Calculated properties

Compound  Case  Theory  Remark  Length of the new F-Zr bond in the product [Å]  Length of the new C-O bond in the product [Å]
pristine monoclinic ZrO2(-111)  ligand transfer O* + CF4 → O-CF3* + F*, which hands F to a top Zr atom (originally bonded to 6 O), 1.33 nm² surface cell  r2SCAN+rVV10  a lower form of the product was probably missed  1.93  1.32